First-principles data

* a-HfO₂ with an OH site density of 6.7 sites/nm², reaction O-H* + HfCl4 → O-HfCl3* + HCl at a full inhibitor layer of 1,2,4-triazole (bound by triazole + OH* → C2H2N3* + H2O; 4.2 per nm²), lateral cell area: 1.19 nm²: HSE06-D3(BJ)//r²SCAN+rVV10 (remark: not checked against measurements; one patch of a glass that a learned potential made) reaction energy from the separated reactants to the separated products 0.90 eV